First-principles data

formula  space group  system  theory  remark  result
(101̄0) trigonal Sc₂Rh₃Ga surface  P3̄m1, No. 164  film thickness 3.8 Å  vdW-DF2  doubtful: it includes the strain energy of another functional's geometry  specific surface energy 1.49 J m-2
Zr3C2N  -  (10-10) film, about 8 Å thick ({211} on the underlying cubic axes)  WC  -  E_vac − EF 4.02 eV
monoclinic Ni₅Ga₆  C2/m, No. 12  v_Ni⁰ defect (site 2 of 3), supercell of 33 atoms, under nickel-rich conditions  DFT (LDA)  doubtful: it includes the strain energy of another functional's geometry  energy of formation 0.84 eV
(001) tetragonal PtNi₂ surface  I4₁/amd, No. 141  film thickness 11.0 Å  DFT-r2SCAN  -  specific surface energy 2.07 J m-2
orthorhombic ordered K₀.₅Li₀.₅CuCl₂  I222, No. 23  v_Cl⁰ defect, 32-site supercell  DFT-PBEsol  -  net magnetic moment of the simulation cell (spin only) 1 μB
rhombohedral InGeTe₃  R3̄, No. 148  2D sheet, thickness 1 layer  rVV10  -  hole effective mass (harmonic mean over directions) 0.228 m0
YMnAu4  -  (110) film, about 8 Å thick, with Ag for the outermost Au  PBEsol+DMFT  -  largest local d moment surviving at long times in the paramagnet 3.910 μB; maximum short-time (τ = 0) d-shell moment 3.988 μB
Cd5S2Se2Te  P1  neutral Te-on-Se antisite (site 2 of 2), 30-atom cell  DFT-r2SCAN  -  mean radial shift ⟨Δr⟩ of the defect's first neighbours (negative if inward) 0.134 angstrom; largest displacement of a host atom 0.142 angstrom